Computed values

Crystal & System & Functional & Remark & Shortest bond length Au-Au [Å] & Longest bond length Au-Au [Å] & Bond length Au-Al (to the adsorbate) [Å] \\
\hline
bare Au(111) & surface Au atom (bonded to 9 Au, and to Al of the adsorbate; 0.1 Å above the adsorbate-free surface's top heavy atom; one of 2 alike) beside the adsorbed product of the step AlMe3 → AlMe2* + Me*, coverage 0.86 per nm² & r2SCAN+rVV10 & the real surface's full reconstruction is left out; the product may have lower forms & 2.89 & 2.99 & 2.60 \\